Calculated properties

aqueous half-reaction [Cu(C2H7NO)(H2O)4]²⁺ + e⁻ ⇌ [Cu(C2H7NO)(H2O)]⁺ + 3 H2O, ligand, in any protonation state: ethanolamine | r²SCAN-D4/SMD//B3LYP-D4 with 12 explicit outer waters (remark: the method's mean absolute error on like measurements is 0.30 V) | standard potential E° vs. SHE -0.14 V
aqueous half-reaction [RuO4] + e⁻ ⇌ [RuO4]⁻ | r²SCAN-D4/SMD//B3LYP-D4 with no outer waters and a literature proton hydration energy (remark: the same calculation in ωB97M-V/SMD missed its lab check; the method's mean absolute error on like measurements is 0.26 V) | standard potential E° vs. SHE 0.77 V
half-reaction [RuF(OH)2(H2O)3]⁺(aq) + e⁻ → [RuF(OH)2(H2O)3](aq) | r²SCAN-D4/SMD//B3LYP-D4 with no outer waters and a literature proton hydration energy (remark: the same calculation in ωB97M-V/SMD missed its lab check; the method's mean absolute error on like measurements is 0.26 V) | standard potential E° vs. SHE 0.15 V
aqueous half-reaction [VO2Cl2(OH)]²⁻ + H⁺ + e⁻ ⇌ [VOCl2(OH)2]²⁻ | r²SCAN-D4/SMD//B3LYP-D4 with no outer waters (remark: the same calculation in ωB97M-V/SMD missed its lab check; the method's mean absolute error on like measurements is 0.26 V) | standard potential E° vs. SHE 0.32 V